- corundum-type In2O3 [R-3c], Zn on In's site: r2SCAN with HSE06 band edges transition level above valence band (0/-1) 1.17 eV, transition level below conduction band (0/-1) 1.57 eV
- copper zinc tin sulfide [I4̄, no. 82], N atom occupying a S lattice site: DD-RSH-CAM transition level above valence band (0/-1) 1.15 eV, transition level below conduction band (0/-1) 0.59 eV
- LaInGeS4 [P21], S vacancy, site 2a at 0.41 0.52 0.64: HSE06 hybrid DFT (remark: further charges may be stable) transition level above valence band (+2/0) 0.43 eV, transition level below conduction band (+2/0) 1.74 eV
- calcite-type scandium orthoborate, Mg atom occupying a Sc lattice site: r2SCAN with HSE06 band edges (remark: further charges may be stable) transition level above valence band (0/-1) 1.31 eV, transition level below conduction band (0/-1) 4.99 eV
- ordered In₀.₂₅Ga₀.₇₅N [Cm, no. 8], Mg atom occupying a Ga lattice site, site 2a at 0.75 0 0.09: HSE06 hybrid DFT transition level above valence band (0/-1) 0.07 eV, transition level below conduction band (0/-1) 2.11 eV
- Bi₂O₂(SeO₄) [Ccce, no. 68], O monovacancy, site 16i at 0.16 0.18 0.41: HSE06 hybrid DFT (remark: further charges may be stable) transition level above valence band (+2/0) 1.22 eV, transition level below conduction band (+2/0) 2.31 eV
- Nb₂Se₉ [P1̄, no. 2], O atom occupying a Se lattice site, site 2i at 0.46 0.3 0.64: HSE06 hybrid DFT transition level above valence band (+1/0) 0.18 eV, transition level below conduction band (+1/0) 1.30 eV, transition level above valence band (0/-1) 1.05 eV, transition level below conduction band (0/-1) 0.43 eV, transition level above valence band (-1/-2) 1.10 eV, transition level below conduction band (-1/-2) 0.38 eV
- chalcopyrite ZnGeAs2 [I-42d], Sb on Ge's site: DD-RSH-CAM (remark: further charges may be stable) transition level above valence band (+1/0) 1.17 eV, transition level below conduction band (+1/0) 0.00 eV